La2Rh4CoBi3 (P-4m2) was studied in r²SCAN, where its ΘD (elastic) equals 192.8 K. Within r²SCAN, intermetallic Nb₅In₃ (Cmmm, no. 65) is found to have a ΘD (elastic) of 328.0 K. Within GGA-PBEsol, CrTa₄NbB₆ (chromium tantalum niobium boride) (P2/m, no. 10) (at the lattice parameters of CrTa₄NbC₆) is found to have a ΘD (elastic) of 608.9 K. Within r²SCAN, intermetallic AuPd₄In (Cmmm, no. 65) is found to have a ΘD (elastic) of 246.0 K. Within PET-OMAD-S (machine-learned potential), Si₇C₃ (Cm, no. 8) is found to have a ΘD (elastic) of 700.0 K. Within GGA-PBEsol, ZnY₂GeN₄ (I4̄2m, no. 121) is found to have a ΘD (elastic) of 323.6 K. Within GGA-PBEsol, ZnGa₂GeO₆ (R3, no. 146) is found to have a ΘD (elastic) of 556.1 K. Within GGA-PBEsol, ordered RhAl₀.₆₂₅Ga₀.₃₇₅ (R3, no. 146) is found to have a ΘD (elastic) of 425.4 K.